HSE run on substitutional Cl at the O site in a-InGaZnO with In:Ga:Zn = 1:1:2, averaged over sites (remark: a learned potential made the glass; not checked against measurements; the sites that gave a value needn't be typical) finished: V_O filling energy per ½Cl2 (charge 0 vacant, +1 occupied, ε_F at the CBM, negative if energy is released) = -1.49 eV
HISS run on low-density amorphous InGaZnO4 (5.53 g/cm³) with one O atom replaced by N, O site coordinated by two Zn (2.07, 2.17 Å) and two In (2.09, 2.15 Å) in the pristine host (remark: a learned potential made the glass; not checked against measurements, and a related check on crystals missed; one site in one model) finished: V_O filling energy per ½N2 (charge 0 vacant, -1 occupied, ε_F at the CBM, negative if energy is released) = 0.23 eV, V_O filling energy per ½N2 (charge +2 vacant, -1 occupied, ε_F at the CBM, negative if energy is released) = -0.79 eV